We ran r²SCAN on triclinic ordered TlAgHg0.5Zn1.5As2Se6 (space group P1) and found that its mass per unit volume is 5.90 g/cm3, its formation energy ΔEcp relative to the most competing phases is -6 meV per atom and its cohesion energy is 2.75 eV atom⁻¹.

We ran anisotropic Eliashberg theory in r²SCAN on trigonal Be3AlTi4N7 (space group P3m1) and found that its superconducting transition temperature from anisotropic Eliashberg theory with the r2SCAN functional is 6.8 K.

We ran r²SCAN+U+rVV10 on scacchite (MnCl2) (space group R-3m) and found that its site magnetic moment (max.) is 4.50 Bohr magnetons, its net magnetization is 0.00 T and its lowest energy among non-FM spin configurations, referenced to FM is -1 meV per magnetic atom.

We ran r²SCAN, for the best-conducting or the mean polarisation on rhombohedral Ba9Sn5Br16 (space group R-3m) (wavelength: 555, thickness: 200) (remark: above a zero of ε1 at 2.46 eV that is too damped to count) and found that its lowest plasmon energy for the most conductive or the average polarisation is 18.53 eV.

When hexagonal LiBeP (space group P6_3mc) is calculated with HSE, the calculated VBM–CBM gap is 2.2 eV.

When orthorhombic PdSe2 is calculated with r²SCAN+rVV10, the enthalpy of formation is -0.3 eV atom⁻¹.

We ran r²SCAN on orthorhombic Li2CuVSe2S2 (space group Cmm2) and found that its B0 is 17 GPa.

When rhombohedral (SOF3)(BF4) (space group R3) is calculated with HSE06+D3, the V/N is 19 Å3/atom.

When the (122) facet of orthorhombic Ti3Ru2OsP3 (space group Amm2) is calculated with r²SCAN+rVV10, the surface energy γ is 2.2 J m-2.

We ran Boltzmann equation in r²SCAN+rVV10 on monoclinic ordered SnTe0.5Se0.5 (space group P2_1/c) (temperature: 300) and found that its isotropic average of the lattice thermal conductivity tensor at room temperature (Boltzmann transport, r2SCAN meta-GGA) is 0.99 W/m·K, its lattice thermal conductivity along the least conductive direction at room temperature (BTE, r2SCAN) is 0.66 W/m·K, its κL,max/κL,min at room temperature (r2SCAN, BTE) is 2.11, its average phonon linewidth-to-frequency ratio at room temperature from the Boltzmann transport equation with r2SCAN is 1.98 % and its coherence fraction κC/(κP + κC) at room temperature from r2SCAN BTE calculations is 8.89 %.

We ran r²SCAN+rVV10 on rhombohedral Sb2TeS2 (space group R-3m) and found that its shear modulus is 20 GPa and its modulus of elasticity in tension is 51 GPa.

We ran HSE on cubic Bi12SnO20 (space group I23) and found that its enthalpy of formation is -1.1 eV atom⁻¹.